Relaxed structures from a DFT study of an In vacancy near the interface of Al2O3 on In-terminated InP(001)

They can include metastable forms and reference structures, such as a clean host or a free molecule. Learned potentials proposed many of the starting structures, and made any amorphous part.

A periodic cell (Al58H2In55O98P48, charge -1), relaxed in r2SCAN:
261
Lattice="11.8136 0 0 0 11.8136 0 0.3338 0.4991 31.6408" pbc="T T T"
In 6.467 5.702 0.013
In 0.499 0.146 0.068
In 8.997 3.045 0.135
O 7.867 10.859 0.1
In 2.761 3.296 0.206
In 11.514 6.293 0.163
In 6.05 0.07 0.405
In 8.913 9.241 0.873
In 2.933 9.109 1.016
P 4.508 4.768 1.53
P 7.401 1.801 1.685
P 10.279 4.659 1.686
P 7.304 7.508 1.749
P 1.532 1.732 1.817
P 1.348 7.427 1.839
P 10.625 10.802 1.836
P 4.546 10.675 2.032
In 5.89 3.306 3.127
In 8.956 0.337 3.18
In 11.82 3.226 3.173
In 3.065 6.095 3.199
In 8.842 6.125 3.231
In 5.973 9.022 3.348
In 11.846 9.143 3.29
In 2.967 0.361 3.378
P 4.534 1.817 4.723
P 10.354 1.813 4.725
P 1.542 4.655 4.666
P 7.369 4.684 4.717
P 10.343 7.627 4.689
P 7.488 10.614 4.658
P 4.409 7.622 4.758
P 1.533 10.595 4.772
In 0.068 6.174 6.124
In 5.994 0.272 6.153
In 11.831 0.297 6.173
In 3.004 3.226 6.198
In 8.881 3.258 6.204
In 5.936 6.175 6.209
In 2.989 9.137 6.25
In 8.91 9.143 6.176
P 10.393 4.743 7.633
P 7.41 7.691 7.648
P 1.514 1.757 7.655
P 7.43 1.758 7.664
P 4.461 4.704 7.675
P 1.485 7.649 7.661
P 4.491 10.639 7.651
P 10.362 10.631 7.651
In 2.987 0.276 9.134
In 8.918 0.31 9.149
In 5.969 3.251 9.142
In 11.867 3.267 9.121
In 2.968 6.171 9.125
In 8.93 6.241 9.105
In 11.81 9.136 9.123
In 5.934 9.157 9.147
P 4.465 1.781 10.576
P 10.393 1.819 10.602
P 1.489 4.75 10.635
P 7.472 4.764 10.568
P 4.447 7.635 10.577
P 10.371 7.677 10.65
P 1.453 10.626 10.575
P 7.429 10.639 10.59
In 5.982 0.346 12.045
In 2.85 9.036 11.993
In 11.835 0.32 12.092
In 3.006 3.264 12.058
In 8.996 3.378 12.088
In 5.987 6.215 12.06
In 8.875 9.173 12.1
In 11.831 6.199 12.174
P 4.396 10.554 13.257
P 7.463 1.915 13.447
P 1.517 1.822 13.528
P 4.548 4.691 13.507
P 7.413 7.693 13.581
P 10.274 10.727 13.55
P 10.411 4.762 13.739
P 1.446 7.694 13.672
In 3.047 12.034 14.768
In 5.829 9.249 14.863
In 8.84 0.489 15.033
In 3.02 6.099 14.975
In 6.05 3.299 15.079
In 11.646 9.22 15.078
In 11.911 3.206 15.218
In 8.901 6.311 15.198
P 5.103 1.058 16.177
P 6.756 11.242 16.226
P 1.444 10.801 16.337
P 2.154 4.184 16.415
P 4.511 7.648 16.411
P 10.412 1.718 16.657
P 7.495 4.686 16.674
P 10.163 7.967 16.711
In 2.814 9.08 17.54
In 8.395 9.564 17.546
In 6.286 6.532 17.921
In 3.538 1.709 18.086
In 0.265 0.385 18.199
In 9.038 3.161 18.331
In 1.679 5.617 18.36
O 1.434 7.661 18.353
O 7.04 8.318 18.552
O 1.533 1.96 18.767
H 9.868 4.471 19.093
O 8.209 1.569 19.188
O 4.468 3.165 19.195
O 2.333 10.022 19.335
O 8.39 10.325 19.492
O 3.384 5.879 19.68
Al 1.031 8.579 19.828
O 3.874 0.633 19.86
O 0.788 4.563 19.933
O 6.034 5.816 19.926
Al 4.657 4.684 19.975
O 11.2 9.268 19.976
Al 6.857 9.361 20.014
O 5.234 9.934 20.092
O 11.468 11.731 20.105
Al 1.157 2.85 20.254
Al 3.698 10.719 20.32
Al 9.977 10.656 20.34
Al 4.377 2.125 20.837
O 11.89 7.108 20.808
Al 7.987 1.376 20.898
O 11.41 2.446 20.99
O 6.249 2.072 21.122
O 2.308 8.269 21.11
Al 3.124 6.768 21.184
O 2.603 2.882 21.28
O 9.537 0.442 21.412
Al 0.453 5.534 21.362
O 7.138 8.191 21.391
Al 6.198 6.668 21.524
O 4.776 3.962 21.593
Al 10.861 8.384 21.575
O 8.516 3.062 21.718
O 9.491 9.634 21.729
Al 11.339 0.761 21.8
O 3.015 10.628 22.028
Al 10.246 3.248 22.112
Al 6.713 3.595 22.116
O 2.131 5.606 22.133
O 7.312 11.864 22.119
O 4.554 6.849 22.168
O 10.908 4.902 22.328
O 4.284 1.095 22.399
O 6.923 5.385 22.526
O 1.194 0.901 22.557
Al 3.045 4.035 22.615
O 9.774 7.383 22.643
Al 2.096 9.208 22.627
Al 8.374 8.572 22.716
O 0.284 9.096 22.696
Al 5.976 0.977 22.792
Al 8.93 11.45 23.02
Al 2.808 12.12 23.001
O 10.821 11.489 23.32
O 10.937 2.328 23.461
O 6.472 2.616 23.566
Al 10.222 5.993 23.603
O 1.565 3.712 23.777
O 2.825 8.057 23.805
O 4.111 4.71 23.884
O 8.464 9.951 23.938
Al 0.977 2.031 23.959
Al 3.756 6.519 23.982
O 7.523 7.661 24.049
Al 11.747 10.225 24.04
O 8.768 1.078 24.163
Al 7.256 5.945 24.209
O 1.735 10.295 24.319
O 8.929 5.145 24.429
O 2.736 1.23 24.544
O 11.667 6.336 24.593
O 6.123 12.189 24.586
Al 7.273 1.701 24.808
Al 1.123 5.069 24.886
O 5.212 6.768 24.931
Al 10.24 1.588 25.074
Al 2.349 8.927 25.28
Al 8.102 8.909 25.334
O 12.021 1.411 25.423
Al 5.003 4.609 25.407
O 6.759 4.746 25.412
O 2.562 5.906 25.412
O 10.94 9.522 25.443
O 6.294 9.52 25.624
O 9.374 7.554 25.783
Al 8.472 4.09 25.901
Al 11.305 7.732 25.886
Al 3.657 1.4 26.048
O 10.146 3.272 25.995
O 4.569 2.98 26.136
Al 5.349 8.114 26.082
Al 6.039 11.21 26.055
O 7.751 2.471 26.266
O 1.191 8.264 26.414
O 3.676 8.709 26.403
O 9.688 0.433 26.499
O 0.986 4.251 26.472
O 4.532 11.812 26.736
O 8.535 9.689 26.936
Al 10.214 10.489 26.896
Al 0.724 0.942 26.996
O 4.463 5.314 27.058
Al 11.362 3.547 27.248
Al 2.579 5.054 27.156
O 11.047 6.497 27.206
O 12.033 11.142 27.246
O 2.36 1.424 27.304
Al 9.283 6.612 27.26
O 6.518 7.43 27.287
O 8.611 5.012 27.447
O 6.899 12.048 27.415
Al 8.385 1.258 27.589
Al 2.552 8.048 27.778
Al 4.783 3.622 27.897
O 11.517 1.959 28.061
O 1.891 6.383 28.137
Al 5.514 6.301 28.306
Al 7.62 8.823 28.286
O 3.038 3.764 28.389
O 10.775 9.403 28.434
Al 5.349 12.143 28.519
O 4.858 2.05 28.626
Al 12.046 6.096 28.562
O 4.111 7.52 28.59
O 6.132 4.597 28.67
O 8.811 7.441 28.69
O 6.066 9.668 28.669
O 8.552 2.646 28.779
O 11.624 4.396 28.831
Al 0.377 10.341 28.78
Al 3.039 1.895 28.932
Al 7.861 4.225 28.913
O 1.964 9.493 28.882
O 9.184 12.09 29.038
O 3.653 11.92 29.329
Al 10.628 1.194 29.42
Al 5.139 8.538 29.599
Al 9.991 8.376 29.69
O 11.44 7.081 29.811
O 8.45 9.514 29.802
O 11.769 11.688 29.907
O 6.094 7.077 29.955
Al 2.991 10.487 29.98
Al 8.001 11.187 29.986
O 6.411 12.022 30.009
O 1.732 2.136 30.157
Al 0.554 3.472 30.172
O 8.12 4.827 30.612
O 10.905 2.454 30.737
O 4.143 9.367 30.738
H 4.309 2.961 30.902
O 1.272 4.726 31.187
O 10.386 8.444 31.439
O 2.098 10.846 31.445

A periodic cell (Al58H2In55O98P48, net moment 1 μB), relaxed in r2SCAN:
261
Lattice="11.8136 0 0 0 11.8136 0 0.3338 0.4991 31.6408" pbc="T T T"
In 6.471 5.718 0.007
In 0.51 0.141 0.067
O 7.897 10.858 0.101
In 9 3.061 0.154
In 2.765 3.329 0.227
In 11.509 6.313 0.168
In 6.073 0.056 0.419
In 8.938 9.246 0.908
In 2.943 9.109 1.012
P 4.513 4.792 1.54
P 7.401 1.807 1.696
P 10.281 4.676 1.698
P 1.531 1.745 1.815
P 1.349 7.44 1.847
P 7.308 7.519 1.756
P 10.64 10.817 1.855
P 4.544 10.684 2.039
In 5.884 3.317 3.141
In 8.959 0.347 3.201
In 11.819 3.235 3.19
In 3.06 6.11 3.22
In 8.839 6.136 3.253
In 0.04 9.152 3.315
In 2.964 0.38 3.391
In 5.973 9.032 3.365
P 4.516 1.846 4.748
P 10.347 1.829 4.747
P 1.531 4.673 4.687
P 7.357 4.699 4.735
P 10.339 7.64 4.714
P 7.487 10.625 4.682
P 4.405 7.639 4.777
P 1.528 10.617 4.792
In 5.982 0.291 6.165
In 11.818 0.31 6.202
In 2.986 3.26 6.239
In 8.863 3.27 6.224
In 5.925 6.19 6.237
In 11.873 6.187 6.16
In 8.91 9.153 6.213
In 2.985 9.161 6.269
P 1.491 1.778 7.686
P 7.406 1.776 7.689
P 4.438 4.75 7.726
P 10.371 4.751 7.662
P 1.479 7.679 7.689
P 7.398 7.704 7.685
P 10.354 10.648 7.698
P 4.478 10.669 7.671
In 8.91 6.24 9.142
In 2.977 0.31 9.161
In 8.88 0.32 9.182
In 5.928 3.256 9.167
In 11.817 3.261 9.157
In 2.968 6.249 9.191
In 5.923 9.19 9.166
In 11.827 9.166 9.17
P 4.44 1.794 10.637
P 1.47 4.761 10.622
P 7.432 4.755 10.6
P 1.471 10.666 10.636
P 7.37 10.68 10.646
P 10.349 1.8 10.662
P 10.351 7.708 10.663
P 4.426 7.754 10.664
In 2.945 3.287 12.079
In 8.872 3.302 12.134
In 5.961 6.247 12.053
In 11.834 6.219 12.136
In 8.856 9.213 12.103
In 11.814 0.307 12.152
In 5.917 0.352 12.15
In 2.935 9.239 12.157
P 4.501 4.737 13.486
P 1.48 1.83 13.576
P 7.38 1.856 13.621
P 10.356 4.754 13.64
P 1.464 7.729 13.616
P 7.386 7.727 13.562
P 10.269 10.692 13.619
P 4.366 10.773 13.642
In 3.036 6.202 14.923
In 5.947 9.297 14.984
In 8.784 0.359 15.143
In 5.786 3.212 15.134
In 11.793 3.22 15.113
In 8.933 6.339 15.066
In 11.621 9.075 15.074
In 2.981 0.508 15.195
P 1.293 10.75 16.338
P 1.892 4.437 16.379
P 4.523 7.674 16.424
P 7.408 4.739 16.482
P 7.125 10.87 16.563
P 10.411 1.702 16.71
P 10.453 7.538 16.708
In 3.289 2.407 17.374
In 2.842 9.169 17.475
In 8.743 9.181 17.488
In 9.149 3.54 17.841
In 6.255 6.484 17.878
In 0.379 0.341 18.251
In 1.496 5.759 18.386
O 1.484 7.789 18.354
P 5.917 0.761 18.594
O 7.324 8.041 18.564
O 1.616 1.935 18.774
O 4.358 3.127 19.116
O 7.296 0.906 19.277
O 2.521 10.107 19.334
H 9.517 4.202 19.379
O 8.543 10.147 19.417
O 3.301 5.876 19.639
O 4.738 0.399 19.655
Al 1.117 8.65 19.833
O 0.73 4.547 19.918
Al 4.575 4.691 19.897
O 5.986 5.763 19.886
Al 7.073 9.15 19.925
O 11.281 9.261 19.978
O 5.415 9.653 20.029
O 11.478 11.713 20.136
Al 1.144 2.839 20.207
Al 3.953 10.506 20.327
Al 10.024 10.589 20.322
Al 4.368 2.241 20.814
O 11.95 7.084 20.789
Al 7.858 1.288 21.015
O 11.404 2.416 20.958
O 6.222 2.185 21.128
O 2.376 8.292 21.085
Al 3.112 6.743 21.166
O 9.445 0.417 21.32
O 2.576 2.835 21.253
Al 0.437 5.504 21.371
O 7.237 8.069 21.378
O 4.675 3.99 21.528
Al 6.193 6.621 21.481
Al 10.921 8.353 21.569
O 8.508 2.981 21.657
O 9.536 9.588 21.718
Al 11.325 0.748 21.788
O 3.17 10.592 21.997
Al 10.246 3.214 22.077
Al 6.747 3.606 22.14
O 2.117 5.584 22.119
O 4.553 6.817 22.134
O 7.217 11.876 22.19
O 4.242 1.085 22.259
O 10.881 4.868 22.319
O 1.199 0.842 22.544
O 6.906 5.362 22.525
Al 3.022 4.024 22.595
O 9.841 7.36 22.643
Al 2.162 9.206 22.614
Al 8.426 8.519 22.709
O 0.348 9.095 22.663
Al 5.881 0.984 22.87
Al 8.916 11.426 23.013
Al 2.811 12.066 22.984
O 10.801 11.453 23.233
O 10.932 2.27 23.413
O 6.45 2.606 23.573
Al 10.214 5.965 23.62
O 1.559 3.683 23.752
O 2.861 8.045 23.784
Al 0.989 1.995 23.933
O 4.123 4.671 23.864
O 8.471 9.933 23.905
Al 3.783 6.493 23.975
O 7.567 7.648 24.046
Al 11.772 10.231 23.993
O 8.76 1.06 24.141
Al 7.185 5.96 24.231
O 1.794 10.31 24.25
O 8.895 5.138 24.416
O 2.788 1.202 24.508
O 6.062 0.391 24.615
O 11.678 6.304 24.578
Al 7.271 1.679 24.818
Al 1.135 5.05 24.875
O 5.274 6.771 24.865
Al 10.236 1.587 25.074
Al 2.379 8.927 25.251
Al 8.123 8.903 25.317
O 12.028 1.367 25.385
Al 5.001 4.514 25.394
O 6.745 4.707 25.404
O 2.58 5.892 25.376
O 10.971 9.534 25.398
O 6.311 9.516 25.592
O 9.415 7.557 25.764
Al 8.477 4.089 25.891
Al 11.328 7.729 25.866
O 10.17 3.278 25.957
Al 3.663 1.353 26.055
O 4.585 2.921 26.133
Al 5.375 8.104 26.053
Al 6.032 11.184 26.082
O 7.78 2.461 26.249
O 1.213 8.27 26.371
O 3.702 8.69 26.368
O 9.692 0.428 26.477
O 1.005 4.232 26.453
O 4.52 11.765 26.756
O 8.55 9.689 26.907
Al 10.233 10.485 26.878
Al 0.717 0.941 26.984
O 4.474 5.285 27.015
Al 2.59 5.042 27.146
Al 11.368 3.558 27.241
O 11.075 6.496 27.193
Al 9.309 6.613 27.247
O 6.538 7.412 27.247
O 12.04 11.137 27.229
O 2.357 1.412 27.29
O 8.629 5.013 27.43
O 6.9 12.054 27.403
Al 8.394 1.253 27.591
Al 2.57 8.045 27.756
Al 4.793 3.605 27.898
O 11.504 1.959 28.031
O 1.9 6.383 28.105
Al 5.533 6.292 28.278
Al 7.63 8.827 28.267
O 3.049 3.755 28.369
O 10.784 9.402 28.413
Al 5.352 12.125 28.538
O 4.861 2.034 28.626
O 6.143 4.591 28.645
Al 12.06 6.103 28.566
O 4.127 7.503 28.556
O 6.055 9.657 28.613
O 8.824 7.447 28.666
O 8.556 2.65 28.755
O 11.643 4.399 28.818
Al 0.385 10.342 28.771
Al 3.037 1.888 28.932
Al 7.874 4.229 28.909
O 1.974 9.488 28.854
O 9.197 12.095 29.027
O 3.651 11.916 29.334
Al 10.64 1.204 29.418
Al 5.146 8.53 29.574
Al 9.993 8.385 29.68
O 11.447 7.091 29.806
O 8.447 9.52 29.77
O 6.114 7.078 29.924
O 11.778 11.692 29.891
Al 2.993 10.474 29.973
Al 8.027 11.192 29.994
O 6.424 11.998 30.013
O 1.72 2.134 30.138
Al 0.557 3.481 30.179
O 8.124 4.83 30.605
O 10.901 2.469 30.725
O 4.15 9.353 30.719
H 4.28 3.01 30.872
O 1.273 4.742 31.18
O 10.383 8.463 31.426
O 2.092 10.827 31.431

A periodic cell (Al58H2In55O98P48, net moment 1 μB), relaxed in r2SCAN:
261
Lattice="11.8136 0 0 0 11.8136 0 0.3338 0.4991 31.6408" pbc="T T T"
In 6.481 5.683 0.011
In 0.487 0.14 0.056
O 7.885 10.864 0.074
In 9.014 3.043 0.152
In 2.76 3.291 0.192
In 11.515 6.3 0.163
In 6.065 0.07 0.382
In 8.923 9.246 0.865
In 2.94 9.125 1.025
P 4.511 4.763 1.526
P 7.405 1.798 1.689
P 10.291 4.666 1.696
P 7.316 7.509 1.744
P 1.532 1.733 1.809
P 1.355 7.436 1.841
P 10.629 10.804 1.841
P 4.562 10.692 2.032
In 5.897 3.313 3.127
In 8.964 0.342 3.186
In 11.837 3.233 3.177
In 3.078 6.104 3.195
In 8.852 6.136 3.238
In 5.989 9.032 3.342
In 0.041 9.149 3.296
In 2.975 0.378 3.375
P 4.533 1.84 4.735
P 10.363 1.824 4.731
P 1.551 4.673 4.674
P 7.373 4.697 4.725
P 10.352 7.639 4.705
P 7.501 10.621 4.671
P 4.421 7.637 4.757
P 1.539 10.613 4.777
In 6.004 0.294 6.142
In 0.083 6.191 6.135
In 11.835 0.311 6.181
In 3.012 3.26 6.214
In 8.89 3.272 6.204
In 5.948 6.199 6.214
In 3.004 9.158 6.244
In 8.93 9.157 6.195
P 10.399 4.757 7.643
P 4.504 10.666 7.648
P 1.518 1.779 7.665
P 7.435 1.774 7.671
P 4.465 4.75 7.703
P 1.5 7.68 7.673
P 7.421 7.71 7.673
P 10.376 10.65 7.685
In 3.003 0.304 9.125
In 5.979 3.279 9.133
In 11.865 3.281 9.126
In 8.947 6.254 9.118
In 5.958 9.21 9.147
In 11.847 9.166 9.15
In 8.899 0.317 9.164
In 2.988 6.238 9.157
P 4.482 1.803 10.584
P 10.387 1.82 10.616
P 1.498 4.776 10.627
P 7.474 4.774 10.585
P 4.455 7.745 10.617
P 1.508 10.661 10.611
P 10.383 7.71 10.654
P 7.41 10.677 10.653
In 3.012 3.284 12.024
In 6.021 6.305 12.018
In 11.829 0.312 12.088
In 5.945 0.386 12.106
In 8.967 3.346 12.097
In 2.943 9.18 12.11
In 8.892 9.195 12.12
In 11.854 6.232 12.151
P 1.474 1.904 13.515
P 4.516 4.794 13.451
P 4.437 10.704 13.546
P 7.482 1.854 13.56
P 1.479 7.731 13.646
P 7.435 7.707 13.599
P 10.329 10.705 13.575
P 10.384 4.795 13.681
In 6.286 3.659 14.818
In 2.723 12.009 14.845
In 3.099 6.26 14.967
In 6.042 9.335 15.017
In 8.897 0.368 15.149
In 11.608 9.093 15.1
In 11.808 3.249 15.156
In 8.951 6.329 15.201
P 1.967 4.434 16.377
P 4.555 7.74 16.443
P 1.288 10.735 16.422
P 7.111 11.054 16.493
P 10.445 1.762 16.663
P 7.511 4.697 16.706
P 10.382 7.682 16.796
In 3.211 2.456 17.521
In 8.636 9.353 17.549
In 2.914 9.236 17.583
In 6.271 6.543 17.912
P 4.507 12.041 18.092
In 0.246 0.446 18.243
In 9.078 3.147 18.355
In 1.555 5.768 18.418
O 1.495 7.793 18.375
O 7.163 8.226 18.574
O 1.516 2.024 18.77
O 4.359 3.219 19.119
H 9.8 4.524 19.101
O 8.268 1.534 19.176
O 2.34 10.076 19.417
O 8.465 10.254 19.491
O 4.081 0.484 19.658
O 3.334 5.924 19.677
O 0.764 4.595 19.947
Al 4.608 4.734 19.941
O 6.003 5.825 19.909
Al 1.066 8.656 19.863
Al 6.952 9.31 19.983
O 11.213 9.281 19.998
O 5.289 9.844 20.099
O 11.487 11.743 20.14
Al 1.131 2.883 20.253
Al 3.74 10.533 20.428
Al 9.994 10.659 20.361
Al 4.389 2.207 20.734
O 11.934 7.127 20.817
Al 8.001 1.369 20.88
O 6.249 2.102 21.018
O 11.391 2.462 20.978
O 2.345 8.317 21.148
O 2.6 2.866 21.25
Al 3.116 6.788 21.203
O 9.538 0.436 21.425
Al 0.449 5.55 21.394
O 7.169 8.166 21.391
O 4.754 3.961 21.532
Al 6.199 6.667 21.515
Al 10.873 8.39 21.589
O 8.513 3.056 21.698
Al 11.322 0.786 21.836
O 9.51 9.648 21.769
Al 10.236 3.257 22.11
Al 6.716 3.59 22.069
O 2.134 5.608 22.141
O 3.064 10.61 22.096
O 7.293 11.864 22.065
O 4.277 1.065 22.21
O 4.557 6.847 22.167
O 10.904 4.904 22.34
O 1.199 0.891 22.545
O 6.917 5.366 22.499
Al 3.036 4.026 22.603
O 9.788 7.377 22.642
Al 5.952 0.963 22.732
Al 8.38 8.556 22.724
O 0.286 9.104 22.707
Al 2.089 9.209 22.699
Al 8.917 11.421 23.01
Al 2.829 12.159 22.96
O 10.936 2.286 23.424
O 10.81 11.491 23.361
O 6.436 2.586 23.496
Al 10.218 5.994 23.622
O 1.551 3.702 23.753
O 2.82 8.035 23.836
O 4.116 4.688 23.858
O 8.43 9.938 23.942
Al 0.981 2.02 23.952
Al 3.746 6.494 23.987
O 7.519 7.628 24.039
O 8.738 1.066 24.129
Al 11.734 10.216 24.069
Al 7.261 5.91 24.189
O 8.927 5.11 24.408
O 1.721 10.261 24.353
O 2.785 1.253 24.49
O 6.078 12.172 24.527
O 11.671 6.323 24.596
Al 7.237 1.687 24.764
Al 1.116 5.048 24.889
O 5.198 6.732 24.942
Al 10.232 1.532 25.043
Al 2.339 8.899 25.319
Al 8.085 8.88 25.335
O 12.028 1.378 25.401
Al 4.994 4.618 25.405
O 6.754 4.713 25.383
O 2.566 5.865 25.41
O 10.923 9.49 25.451
O 6.272 9.489 25.608
O 9.365 7.516 25.771
Al 8.468 4.053 25.886
Al 11.298 7.709 25.903
Al 3.662 1.395 26.034
O 10.14 3.229 25.965
Al 6.016 11.187 26.009
O 4.568 2.976 26.12
Al 5.336 8.084 26.093
O 7.73 2.438 26.228
O 1.179 8.233 26.439
O 3.668 8.673 26.433
O 0.975 4.218 26.462
O 9.677 12.207 26.459
O 4.516 11.788 26.699
O 8.52 9.651 26.934
Al 10.196 10.459 26.902
Al 0.713 0.915 26.985
O 4.459 5.297 27.068
Al 11.343 3.517 27.234
Al 2.572 5.021 27.161
O 11.035 6.465 27.207
O 12.022 11.116 27.244
O 2.352 1.405 27.273
Al 9.27 6.58 27.257
O 6.506 7.404 27.291
O 8.605 4.975 27.43
O 6.884 12.016 27.37
Al 8.373 1.222 27.55
Al 2.543 8.014 27.81
Al 4.784 3.598 27.89
O 11.499 1.928 28.041
O 1.879 6.346 28.142
Al 5.509 6.276 28.322
Al 7.604 8.79 28.288
O 3.035 3.73 28.379
O 10.764 9.376 28.429
Al 5.344 12.105 28.494
O 4.853 2.015 28.597
Al 12.031 6.063 28.566
O 4.098 7.485 28.622
O 8.555 2.606 28.742
O 6.133 4.568 28.669
O 8.801 7.41 28.686
O 6.049 9.645 28.663
O 11.612 4.362 28.818
Al 0.361 10.32 28.784
Al 3.033 1.863 28.912
Al 7.864 4.186 28.905
O 1.947 9.465 28.898
O 9.178 12.046 28.991
O 3.645 11.889 29.299
Al 10.603 1.176 29.405
Al 5.133 8.518 29.612
Al 9.979 8.35 29.686
O 11.419 7.048 29.811
O 8.435 9.484 29.799
O 11.745 11.669 29.904
O 6.103 7.063 29.957
Al 2.983 10.468 29.98
Al 7.999 11.162 29.966
O 6.412 12.002 29.986
O 1.725 2.107 30.138
Al 0.549 3.446 30.161
O 8.127 4.793 30.604
O 10.894 2.434 30.727
O 4.14 9.358 30.745
H 4.308 2.962 30.884
O 1.266 4.704 31.171
O 10.396 8.45 31.43
O 2.1 10.85 31.445
